an (010)-oriented 180° domain boundary in polar orthorhombic HfO$_{2}$, space group Pca2_1 (tetragonal displacement pattern conserved, polar layers translated by 1/2 unit cell, (ε$_{a}$, ε$_{b}$) = (0%, -3%) perpendicular to P) was studied in LDA on r2SCAN+rVV10 geometries (remark: not checked against measurements), where its domain-wall energy equals 501.4 mJ/m² and its barrier to translate the whole wall by one step with each O remaining in its original cation tetrahedron equals 140.2 mJ/m².
an (110)-oriented 180° domain boundary in polar orthorhombic Hf$_{0.5}$Zr$_{0.5}$O$_{2}$, space group Pca2_1 (with the tetragonal pattern reversed and the polar layers shifted by half a cell, cations ordered in planes that alternate along c) was studied in LDA on r2SCAN+rVV10 geometries (remark: not checked against measurements; the cell's two walls differ), where its domain-wall energy equals 742.1 mJ/m² and its barrier to translate the whole wall by one step with each O remaining in its original cation tetrahedron equals 156.3 mJ/m².
Within HSE06 on r2SCAN+rVV10 geometries, an (100)-oriented 180° domain boundary in polar orthorhombic ZrO$_{2}$, space group Pca2_1 (tetragonal displacement pattern conserved, zero shift between polar layers, (ε$_{a}$, ε$_{b}$) = (+3%, 0%) perpendicular to P) (remark: not checked against measurements) is found to have a domain-wall energy of 144.1 mJ/m² and a barrier to translate the whole wall by one step with each O remaining in its original cation tetrahedron of 73.1 mJ/m².
the (21$\bar{3}$0)-plane 180° domain wall of wz-GaN (IDB*-type boundary kinked every 2½ cells, advancing by displacement of its kinks, biaxially strained by +3% in the plane normal to the polar axis) was studied in r2SCAN+rVV10 (remark: not checked against measurements), where its domain-wall energy equals 323.2 mJ/m², its DW migration barrier (whole wall, one step) equals 168.2 mJ/m², its field for barrierless sideways motion of the domain wall as a whole at T = 0 K equals 22 MV/cm and its polarization change across the domain wall equals 246.8 μC cm⁻².